Computed values

La8GaAl7O24 [Pm-3m]
functional: r2SCAN shifted to the HSE06 gap
E_onset (direct absorption, α = 10/μm): 5.83 eV
coefficient of direct absorption for 589 nm light: 0.00 per μm
limiting efficiency of a 0.5-micrometre-thick solar cell based on the direct absorption spectrum: 0.0 %

Cs4Nb3Si4O17 [C2/m]
functional: r2SCAN shifted to the HSE06 gap
E_onset (direct absorption, α = 10/μm): 1.07 eV
limiting efficiency of a 0.5-micrometre-thick solar cell based on the direct absorption spectrum: 17.9 %

cubic spinel zinc gallate
functional: r2SCAN shifted to the HSE06 gap
E_onset (direct absorption, α = 10/μm): 5.25 eV
coefficient of direct absorption for 589 nm light: 0.00 per μm
limiting efficiency of a 0.5-micrometre-thick solar cell based on the direct absorption spectrum: 0.0 %

Cs₂ThAt₆ [#225]
functional: r2SCAN+rVV10 shifted to the HSE06 gap
E_onset (direct absorption, α = 10/μm): 3.69 eV
coefficient of direct absorption for 589 nm light: 0.00 per μm
limiting efficiency of a 0.5-micrometre-thick solar cell based on the direct absorption spectrum: 1.2 %

SrUF6 [Fm-3m]
functional: r2SCAN+U shifted to the HSE06 gap
E_onset (direct absorption, α = 10/μm): 6.89 eV
coefficient of direct absorption for 589 nm light: 0.00 per μm
limiting efficiency of a 0.5-micrometre-thick solar cell based on the direct absorption spectrum: 0.0 %

K₂NdIO₆ [#225]
functional: r2SCAN shifted to the HSE06 gap
E_onset (direct absorption, α = 10/μm): 5.85 eV
coefficient of direct absorption for 589 nm light: 0.00 per μm
limiting efficiency of a 0.5-micrometre-thick solar cell based on the direct absorption spectrum: 0.0 %

Ba2SrTeO6 [Fm-3m]
functional: r2SCAN shifted to the HSE06 gap
E_onset (direct absorption, α = 10/μm): 6.63 eV
coefficient of direct absorption for 589 nm light: 0.00 per μm
limiting efficiency of a 0.5-micrometre-thick solar cell based on the direct absorption spectrum: 0.0 %

Cs2NaYI6 [Fm-3m]
functional: r2SCAN+rVV10 shifted to the HSE06 gap
E_onset (direct absorption, α = 10/μm): 4.52 eV
coefficient of direct absorption for 589 nm light: 0.00 per μm
limiting efficiency of a 0.5-micrometre-thick solar cell based on the direct absorption spectrum: 0.0 %

CrF3 [Pm-3m]
functional: r2SCAN+U shifted to the HSE06 gap
E_onset (direct absorption, α = 10/μm): 6.85 eV
coefficient of direct absorption for 589 nm light: 0.00 per μm
limiting efficiency of a 0.5-micrometre-thick solar cell based on the direct absorption spectrum: 0.0 %

Li₆PbI₈ [#225]
functional: r2SCAN+rVV10 shifted to the HSE06 gap
E_onset (direct absorption, α = 10/μm): 4.15 eV
coefficient of direct absorption for 589 nm light: 0.00 per μm
limiting efficiency of a 0.5-micrometre-thick solar cell based on the direct absorption spectrum: 0.0 %

LaPtO₃ [#57]
functional: r2SCAN shifted to the HSE06 gap
E_onset (direct absorption, α = 10/μm): 1.13 eV
limiting efficiency of a 0.5-micrometre-thick solar cell based on the direct absorption spectrum: 29.6 %

RbCaCoH₆ [#216]
functional: r2SCAN shifted to the HSE06 gap
E_onset (direct absorption, α = 10/μm): 5.80 eV
coefficient of direct absorption for 589 nm light: 0.00 per μm
limiting efficiency of a 0.5-micrometre-thick solar cell based on the direct absorption spectrum: 0.0 %

Cs₂AgAcCl₆ [#225]
functional: r2SCAN+rVV10 shifted to the HSE06 gap
E_onset (direct absorption, α = 10/μm): 6.10 eV
coefficient of direct absorption for 589 nm light: 0.00 per μm
limiting efficiency of a 0.5-micrometre-thick solar cell based on the direct absorption spectrum: 0.0 %

lithium chromium oxide [#227]
functional: r2SCAN+U shifted to the HSE06 gap
E_onset (direct absorption, α = 10/μm): 5.33 eV
coefficient of direct absorption for 589 nm light: 0.00 per μm
limiting efficiency of a 0.5-micrometre-thick solar cell based on the direct absorption spectrum: 0.0 %

CsRbAs₂P [#69]
functional: r2SCAN+rVV10 shifted to the HSE06 gap
E_onset (direct absorption, α = 10/μm): 1.70 eV
limiting efficiency of a 0.5-micrometre-thick solar cell based on the direct absorption spectrum: 23.9 %

Fr₂NaYbF₆ [#225]
functional: r2SCAN shifted to the HSE06 gap
E_onset (direct absorption, α = 10/μm): 9.98 eV
coefficient of direct absorption for 589 nm light: 0.00 per μm
limiting efficiency of a 0.5-micrometre-thick solar cell based on the direct absorption spectrum: 0.0 %

Rb₂CaVF₆ [#225]
functional: r2SCAN+U shifted to the HSE06 gap
E_onset (direct absorption, α = 10/μm): 5.91 eV
coefficient of direct absorption for 589 nm light: 0.00 per μm
limiting efficiency of a 0.5-micrometre-thick solar cell based on the direct absorption spectrum: 0.0 %

Fr₂AcAgCl₆ [#225]
functional: r2SCAN+rVV10 shifted to the HSE06 gap
E_onset (direct absorption, α = 10/μm): 6.09 eV
coefficient of direct absorption for 589 nm light: 0.00 per μm
limiting efficiency of a 0.5-micrometre-thick solar cell based on the direct absorption spectrum: 0.0 %

Ba₂ScUO₆ [#225]
functional: r2SCAN+U shifted to the HSE06 gap
E_onset (direct absorption, α = 10/μm): 5.53 eV
coefficient of direct absorption for 589 nm light: 0.00 per μm
limiting efficiency of a 0.5-micrometre-thick solar cell based on the direct absorption spectrum: 0.0 %

spinel ZnFe2O4 [Fd-3m]
functional: r2SCAN+U shifted to the HSE06 gap
E_onset (direct absorption, α = 10/μm): 3.57 eV
coefficient of direct absorption for 589 nm light: 0.00 per μm
limiting efficiency of a 0.5-micrometre-thick solar cell based on the direct absorption spectrum: 3.3 %

Mg₆SnO₈ [#225]
functional: r2SCAN shifted to the HSE06 gap
E_onset (direct absorption, α = 10/μm): 6.32 eV
coefficient of direct absorption for 589 nm light: 0.00 per μm
limiting efficiency of a 0.5-micrometre-thick solar cell based on the direct absorption spectrum: 0.0 %

cubic ytterbium pyrogermanate
functional: r2SCAN shifted to the HSE06 gap
E_onset (direct absorption, α = 10/μm): 4.89 eV
coefficient of direct absorption for 589 nm light: 0.00 per μm
limiting efficiency of a 0.5-micrometre-thick solar cell based on the direct absorption spectrum: 0.0 %

AuPF₆ [#225]
functional: r2SCAN shifted to the HSE06 gap
E_onset (direct absorption, α = 10/μm): 7.41 eV
coefficient of direct absorption for 589 nm light: 0.00 per μm
limiting efficiency of a 0.5-micrometre-thick solar cell based on the direct absorption spectrum: 0.3 %

KLi3Pa4O12 [Im-3]
functional: r2SCAN shifted to the HSE06 gap with spin–orbit coupling
E_onset (direct absorption, α = 10/μm): 5.68 eV
coefficient of direct absorption for 589 nm light: 0.00 per μm
limiting efficiency of a 0.5-micrometre-thick solar cell based on the direct absorption spectrum: 0.0 %

C46H26Cl6 [P-1]
functional: r2SCAN+rVV10 shifted to the HSE06 gap
E_onset (direct absorption, α = 10/μm): 0.44 eV
limiting efficiency of a 0.5-micrometre-thick solar cell based on the direct absorption spectrum: 9.6 %

AcFeO₃ [#221]
functional: r2SCAN+U shifted to the HSE06 gap
E_onset (direct absorption, α = 10/μm): 3.88 eV
coefficient of direct absorption for 589 nm light: 0.00 per μm
limiting efficiency of a 0.5-micrometre-thick solar cell based on the direct absorption spectrum: 0.2 %

Fr₃GaF₆ [#225]
functional: r2SCAN shifted to the HSE06 gap
E_onset (direct absorption, α = 10/μm): 8.74 eV
coefficient of direct absorption for 589 nm light: 0.00 per μm
limiting efficiency of a 0.5-micrometre-thick solar cell based on the direct absorption spectrum: 0.0 %

Ca₂SnSe₃ [#71]
functional: r2SCAN+rVV10 shifted to the HSE06 gap
E_onset (direct absorption, α = 10/μm): 1.88 eV
limiting efficiency of a 0.5-micrometre-thick solar cell based on the direct absorption spectrum: 26.4 %

thallium tantalum selenide [#217]
functional: r2SCAN+rVV10 shifted to the HSE06 gap
E_onset (direct absorption, α = 10/μm): 3.10 eV
coefficient of direct absorption for 589 nm light: 0.00 per μm
limiting efficiency of a 0.5-micrometre-thick solar cell based on the direct absorption spectrum: 5.5 %

Ag₃NbS₄ [#215]
functional: r2SCAN+rVV10 shifted to the HSE06 gap
E_onset (direct absorption, α = 10/μm): 3.10 eV
coefficient of direct absorption for 589 nm light: 0.00 per μm
limiting efficiency of a 0.5-micrometre-thick solar cell based on the direct absorption spectrum: 4.9 %

EuGaF6 [Fm-3m]
functional: r2SCAN shifted to the HSE06 gap
E_onset (direct absorption, α = 10/μm): 7.82 eV
coefficient of direct absorption for 589 nm light: 0.00 per μm
limiting efficiency of a 0.5-micrometre-thick solar cell based on the direct absorption spectrum: 0.0 %

Fr2TcF6 [Fm-3m]
functional: r2SCAN shifted to the HSE06 gap
E_onset (direct absorption, α = 10/μm): 7.51 eV
coefficient of direct absorption for 589 nm light: 0.00 per μm
limiting efficiency of a 0.5-micrometre-thick solar cell based on the direct absorption spectrum: 0.0 %